Simulation summary

monoclinic MgV₂O₆ [C2/m]
functional: PBEsol+U
calculated band-gap energy: 2.73 eV

tetragonal Ga₂AlPAs₂ [I4̄m2]
functional: GGA-PBEsol
frequency of the lowest Γ-point optical mode (negative values denote imaginary frequencies): 79.28 1/cm

tetragonal Ba₃In₂O₆ [I4/mmm], +1% equibiaxial strain in (110)
functional: r²SCAN
out-of-plane strain ε⊥ for the (110) orientation: -0.592 %

trigonal CoSF [P3m1], cell parameters taken from IrSF
functional: r2SCAN+rVV10
⟨dNN⟩: 2.175 Å
average distance from the Co site to its 6 nearest neighbors: 2.187 Å

orthorhombic ordered Cd₀.₅Hg₀.₅S₀.₅Se₀.₅ [Pmm2]
functional: SG4
volume: 26.8 Å³/atom

rhombohedral CsBaN₃O₆ [R3], cell parameters taken from CsCaN₃O₆
functional: r²SCAN
static k value: 5.9

monoclinic SiO₂ [Cc], +0.8% equibiaxial strain in (010)
functional: HISS
calculated band-gap energy: 8.47 eV
observed: unstrained SiO2 (amorphous, fused silica): band gap 9.0 eV (298 K)

trigonal ordered AgAl₀.₅Ga₀.₅O₂ [P3̄m1], 1/1 SL
functional: GGA-PBEsol
effective mass of electrons: 0.40 mₑ

cubic ScCu₅ [F4̄3m]
functional: r²SCAN
frequency of the lowest Γ-point optical mode (negative values denote imaginary frequencies): 95.17 1/cm

triclinic Ag₂ZnSiS₂TeSe [P1]
functional: HSE06
calculated band-gap energy: 1.56 eV

tetragonal Ca₃CuAg₂ [P4/mmm]
functional: HSE06
calculated band-gap energy: 0.00 eV

trigonal SiSe₂ [P3̄m1]
functional: r2SCAN+D3(BJ)
density: 4.791 g/cc
⟨dNN⟩: 2.459 Å
lattice parameter a: 3.478 Å
c-axis length: 6.156 Å
average distance from the Se site to its 3 nearest neighbors: 2.459 Å
observed: SiSe2 (Ibam): density 3.65 g/cm³

rhombohedral In₂Al₅As₄Bi₃ [R3m]
functional: HSE06
volume: 28.2 Å³/atom

orthorhombic La₂NiGa [Amm2]
functional: GGA-PBEsol
E_form: -0.40 eV per atom

trigonal PtNiCuAl₃ [P3m1], +2.4% strain applied along the [11̄00] axis
functional: MACE-MPA-0 (machine-learned potential)
energy relative to the unstrained structure: 1.095 meV atom⁻¹
uniaxial stress σ (positive in tension): 1.043 GPa

trigonal TiSi₃C₄ [P3m1], P = 2.5 GPa
functional: GGA-PBEsol
remark: without LO-TO splitting
highest-frequency Γ mode without LO–TO splitting: 866 1/cm

hexagonal ordered RbAgSe₀.₅Te₀.₅ [P6̄m2], under biaxial strain of -3% in the (101̄0) plane, other dimensions fixed
functional: GGA-PBEsol
frequency of the lowest Γ-point optical mode (negative values denote imaginary frequencies): 42.09 1/cm

AuInS2 [Pmn21]
functional: r²SCAN
volume: 25.3 Å³/atom

RbCdCl3 [P63/mmc], +1.5% biaxial strain in the (10-10) plane, other dimensions held
functional: r²SCAN
remark: without LO-TO splitting
highest-frequency Γ mode without LO–TO splitting: 255 1/cm

rocksalt SnAs [Fm3̄m], P = 2 GPa
functional: LDA
near-Fermi-level density of states (DOS, window half-width ≈ 0.2 eV): 0.298 states/eV per atom
mean magnitude of the group velocity on the Fermi surface: 15.57 10⁵ m/s

rhombohedral Ag₅Sn [R32]
functional: HSE06
E_form: -0.01 eV per atom

rhombohedral Ca₂AuO₂Br [R3̄m], -3% equibiaxial strain in (0001)
functional: r²SCAN
volume: 19.0 Å³/atom

MgCdO2 [R3m], at 2 GPa
functional: r²SCAN
remark: without LO-TO splitting
highest-frequency Γ mode without LO–TO splitting: 583 1/cm

YbNi4Cd [F-43m], -2% biaxial strain in the (111) plane
functional: HSE06
near-Fermi-level density of states (DOS, window half-width ≈ 0.2 eV): 0.542 states/eV per atom
energy relative to the unstrained structure: 8.150 meV atom⁻¹
average of the two in-plane principal stresses (tension taken as positive): -4.896 GPa

monoclinic Ag₃In₂GaO₆ [C2/m]
functional: GGA-PBEsol
volume: 13.7 Å³/atom

rhombohedral Al₇P₄As₂Sb [R3m]
functional: GGA-PBEsol
frequency of the lowest Γ-point optical mode (negative values denote imaginary frequencies): 39.58 1/cm
lattice thermal conductivity at 300 K, averaged over x, y and z: 24.79 W m⁻¹ K⁻¹
phonon thermal conductivity perpendicular to the c-axis at 300 K: 31.28 W m⁻¹ K⁻¹
isotropic average of the lattice thermal conductivity tensor at 300 K in the absence of isotopic disorder: 24.91 W m⁻¹ K⁻¹

monoclinic ordered InTeBr₀.₅I₀.₅ [Cm]
functional: HSE06+D3
calculated band-gap energy: 2.05 eV

ZrTiTa2Si2 [P4mm]
functional: revTPSS
volume: 17.1 Å³/atom

rhombohedral ordered Hg₀.₄Zn₀.₆S₀.₄Te₀.₆ [R3m]
functional: Stillinger-Weber (force field)
remark: without LO-TO splitting
highest-frequency Γ mode without LO–TO splitting: 402 1/cm

tetragonal B₂NP [P4̄m2], P = 2 GPa
functional: LDA
calculated band-gap energy: 0.33 eV

monoclinic MnPdNi₂ [C2/m]
functional: AM05
total magnetic moment per atom: 1.24 μB/atom

HfAu4Al3 [P4/mmm]
functional: GGA-PBEsol
E_form: -0.43 eV per atom